| compound | space group | system | expt. | functional | remark | work function [eV] |
|---|---|---|---|---|---|---|
| Co | P63/mmc | (30-32) face, miscut from (10-11), no reconstruction, short first interlayer spacing on the terrace, lowest-energy step-edge termination (PBEsol), minimum coordination number 8 at Co | Co (phase not stated): work function 5 eV (clean surface in vacuum) | r2SCAN+rVV10 on rescaled PBEsol geometries | not checked against measurements | 4.84 |